Within ωB97M-V/SMD//B3LYP-D4 with no outer waters, the aqueous [Y(C2H4NO2)(OH)(H2O)5]⁺ ion (dodecahedral, singlet, ligand bound by 1 amine N and 1 carboxyl O; ligand, in any protonation state: glycinate) is found to have a Wiberg bond index (WBI) for Y–O(carboxyl) of 0.40, a Wiberg bond order between yttrium and the ligand's amine nitrogen of 0.30, a Wiberg index W_Y–OH of 0.67, a smallest Y–O(water) Wiberg bond index (WBI) of 0.25 and an Y–H₂O Wiberg bond order (highest value) of 0.29.